## a shorted capacitor of polar (Pca21) Hf0.5Zr0.5O2 (001) between W(110) electrodes, 8 cation planes thick, ordered alloy, bcc W strained to fit the film, abrupt single-domain model, polarization counted from cubic fluorite, with Ti in place of the metal of the electrode's first plane at its top interface, polarized away from the top interface, at the interface that the polarization points away from
r²SCAN+rVV10 results
remark: not checked against measurements
distance from the film's outermost cations to the electrode's first plane: 2.86 Å
buckling of the electrode's first plane: 0.23 Å
Bader charge of the nearer half of the electrode: 5.97 e/nm²
mean Bader charge of the film's outermost O: -1.39 e
greatest height of the film's O beyond its outermost cations: 1.75 Å